First-principles data

(001) facet of monoclinic HfO2 hydroxylated to 7.6 bridging OH sites per nm², band of the O-H stretch of hydrogen-bonded OH bonded to two Hf (the higher in wavenumber of 2 such; one mode per cell) at the reacting site after the step O-H* + HfCl4 → O-HfCl3* + HCl, 1.1 nm² cell by r2SCAN+rVV10 (remark: such values missed their lab check in r2SCAN+rVV10; the product may have lower forms) -> harmonic frequency 3536 cm⁻¹, ω_harm (D in place of H) 2573 cm⁻¹
α-cristobalite SiO2(101) with 4.9 single silanols per nm², band of the antisymmetric C-H stretch of CH2 bonded to C and N (the lower in wavenumber of 2 such; one mode per cell) at the reacting site after the step O-H* + Hf(NEtMe)4 → O-Hf(NEtMe)3* + HNEtMe, 1.6 nm² cell by r2SCAN+rVV10 (remark: such values missed their lab check in r2SCAN+rVV10; the product may have lower forms) -> harmonic frequency 2944 cm⁻¹, band position with Morse anharmonic correction 2806 cm⁻¹, ω_harm (D in place of H) 2180 cm⁻¹
Si-I, Sn(Si)–N(i) complex, charge 0, Cs symmetry, local vibrational mode: the 2nd highest of 3 by DFT (r2SCAN) -> harmonic vibrational frequency 789 cm⁻¹, ω_harm (64-site cell, 1 k-point) 780 cm⁻¹, harmonic vibrational frequency with the defect's ¹⁴N replaced by ¹⁵N 770 cm⁻¹, harmonic frequency with one ²⁸Si atom 1.73 Å from the defect's N replaced by ³⁰Si 785 cm⁻¹
beta-Si3N4 (P6_3/m, No. 176), Mg(Si)–V(N) complex, charge +1, Cs symmetry, local vibrational mode: the 2nd highest of 2, mostly of atoms other than the defect's Mg by HSE06 at r2SCAN's lattice (remark: may lie within the host's longitudinal optical band) -> harmonic vibrational frequency 1192 cm⁻¹
hydroxylated α-Al2O3(0001) slab bearing 15.3 bridging OH per square nanometer of surface, band of the O-H stretch of hydrogen-bonded OH bonded to two Al (the higher in wavenumber of 2 such; one mode per cell) at the reacting site after the step O-H* + Hf(MeCp)2Me(OMe) → O-Hf(MeCp)2(OMe)* + CH4, 1.4 nm² cell by r2SCAN+rVV10 (remark: such values missed their lab check in r2SCAN+rVV10; the product may have lower forms) -> harmonic frequency 3702 cm⁻¹, ω_harm (D in place of H) 2697 cm⁻¹
β-Ga2O3 (C2/m), vacancy of Ga next to interstitial H, charge -2, at a 4-fold site of Ga, 4-fold site of Ga and a 4-fold site of Ga, C1 symmetry, local vibrational mode: the 2nd highest of 2, a bend or wag of H across its bond to O by RPBE at r2SCAN's lattice -> harmonic vibrational frequency 869 cm⁻¹
gaseous NbH2⁻, quintet, anion of: niobium dihydride by ωB97X-D3(BJ) -> ω_1 (harmonic, 3 modes in ascending order) 445 cm⁻¹, ω_2 (harmonic, 3 modes in ascending order) 1377 cm⁻¹, ω_3 (harmonic, 3 modes in ascending order) 1460 cm⁻¹